| Compound | Symmetry | Case | experiment | Method | Remark | Result |
|---|---|---|---|---|---|---|
| Ga4 O7 Sr1 | C2/c | Sr$_\text{i}$ migration, ion charge: 2, path: the easiest | - | HSE06 on a learned potential's paths | - | migration barrier 0.50 eV |
| Ga1 N1 | P6$_{3}$mc | Zr$_\text{i}$ migration, wurtzite, charge state +2 | - | HSE06 | - | migration energy barrier E$_{m}$ parallel to the (0 0 1) plane 1.72 eV |
| Bi1 Ca1 Cl1 O2 | P2$_{1}$/m | migration of the Ca vacancy, ion charge: 2, path: the easiest | - | HSE06 on a learned potential's paths | - | migration barrier 1.35 eV |
| Ga1 P1 | F-43m | diffusion of the As$_\text{P}$-V$_\text{P}$ complex, zinc-blende, charge state -1 | - | HSE06 | - | 3D migration energy barrier E$_{m}$ 2.59 eV; energy of the highest-lying transition state in which the impurity atom moves 2.37 eV |
| C | Fd-3m | Fe$_\text{i}$ migration, diamond-cubic, charge state +1, unpaired electrons: 1 | - | HSE06 | - | 3D migration energy barrier E$_{m}$ 1.13 eV |
| Ge1 O2 | P4$_{2}$/mnm | S$_\text{i}$ migration, rutile, charge state +2 | - | HSE06 | - | [1 1 0] migration barrier 2.36 eV |
| O2 Si1 | - | C$_\text{i}$ migration, α-quartz, charge state 0 | - | RPA+ on r2SCAN's orbitals | The r2SCAN search in 72 sites also met a path whose top is at only about 2.5 eV; The lowest form's or the saddle's largest moves, in the smaller cell and then in HSE06, add up to over 0.8 Å, so HSE06's value is less sure; this method missed its lab check | energy barrier for migration in three dimensions 3.26 eV |
| Ca1 F2 | Fm-3m | Sn$_\text{i}$ migration, fluorite-type, charge state +2 | - | HSE06 | r2SCAN's barrier changed by -0.37 eV from the smaller supercell to the larger, so it may not be converged in the cell's size | 3D migration energy barrier E$_{m}$ 2.68 eV |
| Lu2 O3 | Ia-3 | migration of the O vacancy, ion charge: -2, path: the easiest | - | HSE06 on a learned potential's paths | - | migration barrier 1.05 eV |
| O1 Sn1 | - | diffusion of the N$_\text{O}$-V$_\text{O}$ complex, tetragonal, charge state +1 | - | r2SCAN | this method missed its lab check | energy barrier for diffusion within the (0 0 1) plane 1.16 eV |
| O3 Y2 | - | As$_\text{i}$ migration, bixbyite, charge state +3 | - | RPA+ on HSE06's orbitals | this method missed its lab check | energy barrier for migration in three dimensions 2.14 eV |
| orthorhombic BaNb$_{2}$O$_{6}$ | C222$_{1}$ | migration of the Ba vacancy, ion charge: 2, path: the easiest | - | r2SCAN on a learned potential's paths | - | migration barrier 2.08 eV |
| rocksaline MgMoN$_{2}$ | - | migration of the Mg vacancy, ion charge: 2, path: the easiest | - | HSE06 on a learned potential's paths | - | migration barrier 2.07 eV |
| O2 Zr1 | - | Pd$_\text{i}$ migration, monoclinic, charge state 0 | - | RPA+ on r2SCAN's orbitals | this method missed its lab check | energy barrier for diffusion within the (1 0 0) plane 2.49 eV |
| χ-WCo$_{3}$ | - | migration of the Co vacancy, path: the easiest | - | r2SCAN on a learned potential's paths | - | migration barrier 1.63 eV |
| ordered Mg$_{0.75}$Zn$_{0.25}$O | Cm | migration of the Mg vacancy, ion charge: 2, path: the easiest | - | HSE06 on a learned potential's paths | - | migration barrier 1.30 eV |
| O4 Si1 Zr1 | I4$_{1}$/amd | Ru$_\text{i}$ migration, zircon-type, charge state +1, unpaired electrons: 1 | - | HSE06 | If the spin changes on the way, to 3 unpaired electrons, the barrier in r2SCAN could be as low as 1.00 eV; If the spin changes on the way, to 3 unpaired electrons, the barrier in HSE06 could be as low as 1.02 eV | energy barrier for migration in at least the [0 0 1] direction 1.36 eV |
| Mg1 O2 | Pa-3 | migration of the Mg vacancy, ion charge: 2, path: the easiest | - | HSE06 on a learned potential's paths | - | migration barrier 1.84 eV |
| SrTiO3 | I4/mcm | In migration by the interstitial mechanism, tetragonal, charge +3 | - | r2SCAN | - | 3D migration energy barrier E$_{m}$ 0.70 eV |
| SiGe | F-43m | O migration by the interstitial mechanism, ordered zinc-blende, charge 0 | - | HSE06 | The final single points moved r2SCAN's barrier by -0.16 eV, so it depends on the k-points, or on which electronic state a run finds | 3D migration energy barrier E$_{m}$ 2.30 eV |
| Mg1 O1 | Fm-3m | diffusion of the Cl$_\text{O}$-V$_\text{O}$ complex, rock-salt, charge state +3 | - | r2SCAN | - | 3D migration energy barrier E$_{m}$ 2.17 eV; energy of the highest-lying transition state in which the impurity atom moves 2.17 eV |
| SiC | - | Cu migration by the interstitial mechanism, 3C, charge +1 | - | r2SCAN | this method missed its lab check | energy barrier for migration in three dimensions 1.72 eV |
| Cu | Fm-3m | diffusion of the Pt$_\text{Cu}$-V$_\text{Cu}$ complex, fcc | Cu (Fm-3m): activation energy of diffusion = 233 kJ/mol (for Pt, dilute) | r2SCAN | - | 3D migration energy barrier E$_{m}$ 1.20 eV; energy of the highest-lying transition state in which the impurity atom moves 1.20 eV; diffusion activation energy 2.34 eV; formation energy ΔE$_{f}$ per vacancy 1.18 eV; impurity-vacancy binding energy (positive for attraction) 0.04 eV |
| high-temperature hexagonal BaAl$_{2}$O$_{4}$ | - | Ba$_\text{i}$ migration, ion charge: 2, path: the easiest | - | r2SCAN on a learned potential's paths | - | migration barrier 1.13 eV |
| AlN | - | Mg migration by the interstitial mechanism, wurtzite, charge +2 | - | RPA+ on HSE06's orbitals | this method missed its lab check | energy barrier for diffusion within the (0 0 1) plane 1.97 eV |
| Lu2 O7 Sn2 | Fd-3m | migration of the O vacancy, ion charge: -2, path: the easiest | - | r2SCAN on a learned potential's paths | - | migration barrier 0.76 eV |
| Be1 O1 | - | H$_\text{i}$ migration, wurtzite, charge state -1 | - | HSE06 | this method missed its lab check | energy barrier for diffusion within the (0 0 1) plane 1.32 eV |
| F1 O1 Y1 | R-3m | Pt$_\text{i}$ migration, rhombohedral, charge state 0 | - | r2SCAN | - | migration energy barrier E$_{m}$ parallel to the (0 0 1) plane 1.50 eV; 3D migration energy E$_{m}$ (upper bound) 1.94 eV |
| ZnO | - | Ti migration by the interstitial mechanism, wurtzite, charge +4 | - | HSE06 | In r2SCAN a form with the displaced host atom further from the guest, or the host further rearranged, lies up to 0.5 eV below the lowest compact form; this method missed its lab check | energy barrier for diffusion within the (0 0 1) plane 1.40 eV |
| N4 Si3 | - | Sn$_\text{i}$ migration, β-phase, charge state 0 | - | r2SCAN | this method missed its lab check | [0 0 1] migration barrier 0.10 eV |
| Si2N2O | - | Ni migration by the interstitial mechanism, orthorhombic, charge 0 | - | RPA+ on HSE06's orbitals | this method missed its lab check | [0 0 1] migration barrier 0.64 eV |
| Sc2O3 | Ia-3 | Cl migration by the interstitial mechanism, bixbyite, charge +1 | - | r2SCAN | - | 3D migration energy barrier E$_{m}$ 1.79 eV |